SiHCl* → SiCl* + H* on Mo(321)
functional: rev-vdW-DF2
breaking Si-H bond distance at the TS: 1.95 Å
absolute value of the transition-state imaginary frequency, frozen slab: 431 cm-1
net Bader charge of the adsorbate at the transition state: -0.64 e
ZPE(TS) − ZPE(reactant state): -0.05 eV